According to HSE06 on r2SCAN geometries, an O atom (bonded to 1 In, 1 Ga and 2 Zn at 1.89 to 2.21 Å) in low-density amorphous structure of InGaZnO₄ at 5.24 grams per cubic centimetre (undefected host, quenched structure no. 7) (remark: such values missed their lab check; a learned potential made the glass) has a ¹⁷O quadrupolar coupling constant C_Q of 1.78 MHz.